We ran r2SCAN with HSE06 band edges on a silver dopant on a tantalum site (AgTa) in B-tantala and found that its zero-phonon line (ZPL) for electron capture at q = -2 is 2.57 eV, its lattice relaxation energy for electron capture by the -2 charge state is 0.98 eV, its mean phonon energy of the q → q − 1 electron-capture transition with q = -2 is 76 meV, its lower bound on the HR factor for electron capture at charge -2 is 12.9, its classical barrier height Eb for radiationless electron capture at defect charge -2 is 0.64 eV and its PL FWHM (300 K, electron capture, initial charge -2) is 0.68 eV.
When the reaction O-H* + SiMe3(NMe2) → O-SiMe3* + HNMe2 (first ligand exchange) on hydroxylated α-Al2O3(0001), with 15.3 bridging OH per nm² (1.37 nm² cell) is calculated with r2SCAN+rVV10 (remark: not checked against measurements; the by-product is still bonded), the reaction energy excluding product desorption (separated reactants to adsorbed products) is 1.20 eV.